Computed values

## amorphous HfO2 with 6.7 OH per nm², reaction O-H* + GaMe3 → O-GaMe2* + CH4 (GaMe3 = trimethylgallium) at a full inhibitor layer of butanethiol (bound by BuSH + OH* → C4H9S* + H2O; 3.3 per nm²), less one molecule per cell,, 1.19 nm² cell
ωB97M-V//r²SCAN+rVV10 results
remark: not checked against measurements; one patch of a glass that a learned potential made
TS energy relative to separated reactants: 0.03 eV
activation barrier relative to the adsorbed state: 1.07 eV
transition-state destabilization by the inhibitor (positive if raised), inhibited minus uninhibited surface at their respective best sites: 0.40 eV
energy of the adsorbed products relative to the separated reactants: -1.04 eV
reaction energy from the separated reactants to the separated products: -0.89 eV

## clean W(110), reaction HfCp(OMe)3 → Hf(C5H5)(OMe)2* + OMe* (HfCp(OMe)3 = (cyclopentadienyl)trimethoxohafnium) at a full inhibitor layer of aniline (bound by aniline → C6H6N* + ½ H2; 2.7 per nm²), 1.48 nm² cell, gas at 10 Pa
transition-state theory on rev-vdW-DF2//r²SCAN+rVV10 results
remark: not checked against measurements; from a constrained structure, not a true saddle; the final products' energy is unknown; with estimated vibrations
log10 of the net turnover frequency in s⁻¹ at 150 °C, neglecting competing reactions: -34.5
log10 of the net turnover frequency in s⁻¹ at 250 °C, neglecting competing reactions: -29.1
log10 of the net turnover frequency in s⁻¹ at 350 °C, neglecting competing reactions: -25.4

## clean Cu(111), reaction Hf(MeCp)2Me2 → Hf(MeCp)2Me* + Me* (Hf(MeCp)2Me2 = dimethylbis(methylcyclopentadienyl)hafnium), 1.48 nm² cell
RPBE//r²SCAN+rVV10 results
remark: not checked against measurements
energy of the adsorbed products relative to the separated reactants: 1.49 eV

## 1 ML H(fcc)/Ru(0001), reaction MoF6 → MoF5* + F*, 1.01 nm² cell
r²SCAN+rVV10 results
remark: this method missed its lab check on barriers; the saddle may be that of another motion
TS energy relative to separated reactants: 0.81 eV

## methylated amorphous SiO2 (a model of SiOCH), with 2.8 Si-CH3 and 1.4 OH per nm², carrying the product of O-H* + Mo(MeCp)(CO)2(NO) → O-Mo(CO)2(NO)* + MeCpH, reaction Mo(CO)2(NO)* + H2 → Mo(CO)(NO)(H2)* + CO, 1.45 nm² cell
r²SCAN+rVV10 results
remark: one patch of a glass that a learned potential made; the slab may have a lower form
d_TS(Mo–H) of the bond formed in the reaction: 1.95 Å
d_TS(Mo–C) of the bond cleaved in the reaction: 2.94 Å
TS imaginary frequency (lower bound): 323 cm^-1
ZPE correction to the transition-state energy, relative to the separated reactants: 0.08 eV

## TiN(111) with θ(O) = 1 at the next N sites and θ(H) = 1/3 on top of the O, reaction CoCp(CO)2 → Co(C5H5)(CO)* + CO (CoCp(CO)2 = dicarbonyl(cyclopentadienyl)cobalt), 0.93 nm² cell, gas at 10 Pa
transition-state theory on rev-vdW-DF2//r²SCAN+rVV10 results
remark: this method missed its lab check on sticking probabilities; a lower path may exist; a structure isn't fully relaxed; with estimated vibrations
log10 of the rate constant from the adsorbed state in s⁻¹ at 250 °C: -5.1

## β-Si3N4(0001) with 6.0 Si-H and 6.0 NH per nm², reaction N-H* + Ru(EtCp)2 → N-Ru(EtCp)* + EtCpH (Ru(EtCp)2 = bis(ethylcyclopentadienyl)ruthenium), 1.50 nm² cell, gas at 10 Pa
transition-state theory on optB88-vdW//r²SCAN+rVV10 results
remark: r2SCAN+rVV10 missed its lab check on sticking probabilities; other bonds change too; with estimated vibrations
log10 of the net turnover frequency in s⁻¹ at 150 °C, neglecting competing reactions: -24.6
log10 of the net turnover frequency in s⁻¹ at 250 °C, neglecting competing reactions: -20.1
log10 of the net turnover frequency in s⁻¹ at 350 °C, neglecting competing reactions: -17.0
log10 of the net turnover frequency in s⁻¹ at 450 °C, neglecting competing reactions: -14.7

## wurtzite-phase ZnO(0001) hydroxylated to a coverage of 5.6 bridge-bonded OH per nm², reaction [C6H6N]* + Hf(NMe2)4 → NMe2* + [C6H6N]Hf(NMe2)3 (Hf(NMe2)4 = tetrakis(dimethylamido)hafnium) at a full inhibitor layer of aniline (bound by aniline + OH* → C6H6N* + H2O; 4.9 per nm²), less one molecule per cell,, 1.44 nm² cell, gas at 10 Pa
transition-state theory on HSE06-D3(BJ)//r²SCAN+rVV10 results
remark: not checked against measurements; a surface atom is drawn up, over an unknown barrier; in the adsorbed product the ligand only bridges to the surface; other bonds change too; the polar slab has an unscreened field; with estimated vibrations
activation energy from the local Arrhenius slope for gaseous product desorption at 250 °C: 1.69 eV
common logarithm of k_des in s⁻¹ for the volatile product at 250 °C: 7.0

## Si0.5Ge0.5(100) with OH on each dimer's Si and H on its Ge, on alternate sides of the row, HfCl4 adsorbed, 1.22 nm² cell, gas at 10 Pa
transition-state theory on r²SCAN+rVV10 results
remark: not checked against measurements; one random arrangement of the alloy
log10 of the equilibrium fractional coverage of the molecular (non-dissociated) precursor state at 250 °C, ignoring its reactions: -2.4

## Si(100)-(2×1) with two Cl per dimer, one on each dimer atom, reaction MoOCl4 → MoOCl4 (which only trades Cl with the surface, and is left with no bond to it), 1.18 nm² cell
HSE06-D3(BJ)//r²SCAN+rVV10 with a ωB97M-V cluster correction results
remark: not checked against measurements; a product has no bond to the surface, and might desorb
energy of the adsorbed products relative to the separated reactants: -0.37 eV

## clean (001) surface of C54-TiSi2, tetrakis(dimethylamido)hafnium adsorbed on a full inhibitor layer of 3-hexyne (bound by hexyne → C6H9* + H*; 2.6 per nm²), less one molecule per cell,, 1.57 nm² cell, gas at 10 Pa
transition-state theory on r²SCAN+rVV10 results
remark: not checked against measurements; the slab has a lower form; with estimated vibrations
log10 of the equilibrium fractional coverage of the molecular (non-dissociated) precursor state at 250 °C, ignoring its reactions: -1.0

## clean (110)-oriented NiAl surface, tetrakis(ethylmethylamido)hafnium adsorbed, 0.92 nm² cell
RPBE//r²SCAN+rVV10 results
remark: not checked against measurements; crowded by its periodic images
ΔE_ads for the molecularly adsorbed state (negative = stable): 1.08 eV

## Ge(100)-(2×1) with two H per dimer, one on each dimer atom, Si2H6 adsorbed, 1.28 nm² cell, gas at 10 Pa
transition-state theory on optB88-vdW//r²SCAN+rVV10 results
remark: not checked against measurements
log10 of the equilibrium fractional coverage of the molecular (non-dissociated) precursor state at 250 °C, ignoring its reactions: -7.7

## clean Co(0001), reaction Co(CO)3(NO) → O* + C3CoNO3*, 0.84 nm² cell
r²SCAN+rVV10 results
d_TS(N–O) of the bond cleaved in the reaction: 1.63 Å
TS imaginary frequency (lower bound): 483 cm^-1

## clean Mo(110), reaction [C8H17O3P]H* + MoCl5 → [C8H17O3P]MoCl4* + HCl at a full inhibitor layer of octylphosphonic acid (bound by OctPO3H2 → PC8H18O3* + ½ H2; 5.9 per nm²), less one molecule per cell,, 1.54 nm² cell, gas at 10 Pa
transition-state theory on optB88-vdW//r²SCAN+rVV10 results
remark: not checked against measurements; a higher saddle may lie on the way; each molecule is taken to wait as the bound ion; from a constrained structure, not a true saddle; the reference layer relaxed to a lower form; with estimated vibrations
log10 of the reactive sticking coefficient at 400 °C: -6.5

## amorphous Ta2O5 surface bearing 4.7 OH groups per nm², reaction MoCl5 → MoCl4* + Cl* at a full inhibitor layer of trimethoxy(propyl)silane (bound by Si(nPr)(OMe)3 + H* → SiC5H13O2* + CH4O; 1.6 per nm²), 1.27 nm² cell, gas at 10 Pa
transition-state theory on HSE06-D3(BJ)//r²SCAN+rVV10 results
remark: not checked against measurements; from a constrained structure, not a true saddle; in the adsorbed product the ligand only bridges to the surface; no saddle was found; one patch of a glass that a learned potential made; the product can fall back, so it assumes a further step that takes 1 s; the slab has a lower form; with estimated vibrations
log10 of the net turnover frequency in s⁻¹ at 250 °C, neglecting competing reactions: -2.1
log10 of the net turnover frequency in s⁻¹ at 400 °C, neglecting competing reactions: -4.6
log10 of the net turnover frequency in s⁻¹ at 550 °C, neglecting competing reactions: -6.2